According to optB88-vdW//rev-vdW-DF2, the surface reaction CH<sub>3</sub>CH<sub>2</sub>I_ads → C<sub>2</sub>H<sub>5</sub>_ads + I_ads on Mo(110) with 10.7 × 10¹⁴ cm⁻² of preadsorbed F (1.12 nm² cell) (remark: the same calculation in rev-vdW-DF2 missed its lab check on clean surfaces' barriers; the layer has a lower arrangement that the search missed; the layer rearranges into a higher form than its reference, and a lower one may exist; any barrier to entering the layer is left out; further bonds break past the saddle) has an energy of the transition state relative to the gas-phase reactant of -0.82 eV.

At the optB88-vdW//rev-vdW-DF2 level, the reaction Ru(acac)3* → Ru(CH3C(O)CHC(CH2)O)(acac)2* + H* on Ru(0001) precovered with 5.0 CH3 per nm² (1.59 nm² cell, acac: acetylacetonate) (remark: the same calculation in rev-vdW-DF2 missed its lab check on clean surfaces' barriers; any barrier to entering the layer is left out) shows an energy of the transition state relative to the gas-phase reactant of -1.34 eV.